Simulation summary

Calculations on In4GaBAs6 [C222, #21] with HSE06 hybrid DFT yield an electron band mass of 0.04 m_e.
Calculations on Ag2Bi2SeTe3 [C2/m, #12] with MACE-MPA-0 (machine-learned potential) (remark: without LO-TO splitting) yield a highest-frequency Γ mode without LO–TO splitting of 128 1/cm.
With r2SCAN+D3(BJ)-ATM, we obtain for CsMg2GaSe4 [I-42m, #121] an atomic volume of 28 Å³ per atom.
With r2SCAN meta-GGA, we obtain for AuAlS2 [P63/mmc, #194] (remark: without LO-TO splitting) a highest-frequency Γ mode without LO–TO splitting of 505 1/cm.
Calculations on NiAs-type NbS [P63/mmc, #194] ((10-10) plane strained biaxially by +3%) with AM05 yield a lowest ω_opt(Γ) (< 0 if imaginary) of 124.3 1/cm.
Calculations on rhombohedral LaFeO3 [R-3c] (-1.2% biaxial strain in the (0001) plane) with vdW-DF-C09 yield a net spin moment of 0.7 Bohr magnetons per atom. In experiments on unstrained LaFeO3 (orthorhombic perovskite, Pnma), the saturation moment per atom is 0.0088 μB (single crystal, in a saturating field, weak ferromagnetic moment of canted antiferromagnet).
Calculations on ZnHfO3 [R-3] with OFR2 (remark: doubtful) yield a mh* (harmonic average over directions) of 1.624 m_e.
With PET-MAD-S 1.6 (machine-learned potential), we obtain for In2Ga2PAs3 [P3m1, #156] (at 6 GPa) a lowest ω_opt(Γ) (< 0 if imaginary) of 36.19 1/cm.
Calculations on Ca2HgZnS4 [R3m, #160] with PET-MAD-S 1.6+D3(BJ) (machine-learned potential) yield a GH of 5.61 GPa, a Young's modulus (Voigt–Reuss–Hill average) of 16.22 GPa, a c11 of 65.24 GPa, a c12 of 39.03 GPa, a c13 of 38.09 GPa and a c33 of 94.40 GPa.
Calculations on SnTe [Pnma, #62] with DFT-LDA yield a DOS within ~0.2 eV of EF of 0.052 states/eV per atom.
With DFT-LDA, we obtain for MgCd3S2Se2 [R3m, #160] an atomic volume of 20 Å³ per atom.
With DFT (PBEsol), we obtain for TiPtAl2 [P4/mmm, #123] (with the lattice vectors of TiNiAl2) an ab-plane ρ × λ of 20.46 10⁻¹⁶ Ω m² and a ρλ along the c-axis of 17.77 10⁻¹⁶ Ω m².
Calculations on Ba2IrO4 [I4/mmm, #139] ((110) plane strained biaxially by +1%) with r2SCAN meta-GGA (remark: without LO-TO splitting) yield a highest-frequency Γ mode without LO–TO splitting of 546 1/cm.
Calculations on BaCaCu [P4/nmm] (on the lattice of BaCaZn) with r2SCAN meta-GGA yield an average distance from each atom to its closest neighbor of 3.254 Å and an average distance from the Cu site to its 12 nearest neighbors of 3.508 Å.
With DFT (PBEsol), we obtain for ScMoSnN [P-3m1] a ΔEf of -0.8 eV per atom.
Calculations on PtPdCuSn [I-4m2, #119] with vdW-DF2 yield an ab-plane ρ × λ of 15.93 10⁻¹⁶ Ω m² and a ρλ along the c-axis of 8.166 10⁻¹⁶ Ω m².
Calculations on D019 MoCo3 [P63/mmc, #194] with r2SCAN+SOC yield a net spin moment of 0.5 Bohr magnetons per atom.
With PBEsol+U, we obtain for SrMoAsO6 [P312] a computed energy gap of 0.0 eV.
Calculations on BaSc2S2Se2 [Cccm, #66] with r2SCAN meta-GGA yield a ΔEf of -2.1 eV per atom.
Calculations on Mg5InAl [P4/mmm, #123] with SevenNet-0 (machine-learned potential) yield a lowest ω_opt(Γ) (< 0 if imaginary) of 80.22 1/cm.
Calculations on SrMnGe [P4/nmm, #129] with AM05 yield a net spin moment of 0.7 Bohr magnetons per atom.
Calculations on SrZnNiSi2N [F222, #22] with HISS yield an atomic volume of 15 Å³ per atom.
Calculations on Pd5Pb [R32] with PET-OMat-S (machine-learned potential) yield a GH of 29.37 GPa, a Young's modulus (Voigt–Reuss–Hill average) of 82.19 GPa, a c11 of 180.3 GPa, a c12 of 131.1 GPa, a c13 of 97.56 GPa and a c33 of 208.9 GPa.
With rigid-ion Morse (force field), we obtain for Sc2LiCuO4 [R-3m] (2 + 2 superlattice) an atomic volume of 13 Å³ per atom.
Calculations on CaRh2TlGe [I4mm, #107] (at 5 GPa) with OFR2 yield a DOS within ~0.2 eV of EF of 0.393 states/eV per atom.
Calculations on TiZrSn2Sb2 [P4mm, #99] with HSE06 hybrid DFT yield a DOS within ~0.2 eV of EF of 0.376 states/eV per atom.
With MACE-MPA-0+D3(BJ) (machine-learned potential), we obtain for Cu2CdSiTe3S [Cm, #8] an atomic volume of 25 Å³ per atom.
With MACE-MPA-0 (machine-learned potential), we obtain for Y4HfZrN6 [C2/m, #12] a ΔEf of -1.8 eV per atom.
With HSE06 hybrid DFT, we obtain for CuNi2Co3 [P4/mmm, #123] a net spin moment of 1.3 Bohr magnetons per atom.
Calculations on NbCo2Zn [Fm-3m, #225] ((001) plane strained biaxially by +1.2%) with DFT-LDA yield a DOS within ~0.2 eV of EF of 0.941 states/eV per atom, an average vF of 2.185 10⁵ m/s and a highest spin moment of any atom of 0.000 Bohr magnetons.
Calculations on Rb2BiSbO4 [C2, #5] with BLYP yield a mh* (harmonic average over directions) of 2.282 m_e.
Calculations on CsAgC2 [P42/mmc] with PET-MAD-S 1.6 (machine-learned potential) yield a ΔEf of 0.3 eV per atom.